r²SCAN run on orthorhombic Zr3TlS (Cmcm) finished: ΔHf = -0.86 eV/atom
r2SCAN+rVV10 run on triclinic Hg3Cd8RuTe12 (P1) finished: mass per unit volume = 6.39 g/cm^3, energy relative to competing phases = 122 meV/atom, cohesive energy Ec = 2.37 eV/atom